DFT results

At the r²SCAN+rVV10 level, a substrate-free HfO2 film 8 cation layers thick, cut parallel to the (112) plane of the tetragonal P42/nmc crystal (+3% biaxially strained bare slab, indexed to a 3.6 × 3.6 × 5.2 Å cell) (remark: not checked against measurements) shows a bulk in-plane stress parallel to the 5.19 Å cell axis at the film's strain (negative if compressive) of 12.35 GPa, a yy component of the bulk stress tensor at equal strain (x along the 5.19 Å cell vector, z along the film normal, positive for tension) of 1.00 GPa and an abs(σxy) of the bulk at equal strain (x ∥ 5.19 Å cell edge, xy = film plane) of 0.05 GPa.
According to r²SCAN+rVV10, an isolated slab with 8 metal-atom layers built from bulk ferroelectric Pca21 Hf0.5Zr0.5O2 in the (101) orientation (polar axis c, Hf and Zr in alternate planes, at +3% biaxial strain, with 1 × (OH⁻ added on the positive face and H⁺ added on the negative face) per 39 Å² cell) (remark: not checked against measurements) has a bulk in-plane stress parallel to the 5.19 Å cell axis at the film's strain (negative if compressive) of 11.35 GPa, a yy component of the bulk stress tensor at equal strain (x along the 5.19 Å cell vector, z along the film normal, positive for tension) of 6.68 GPa and an abs(σxy) of the bulk at equal strain (x ∥ 5.19 Å cell edge, xy = film plane) of 0.04 GPa.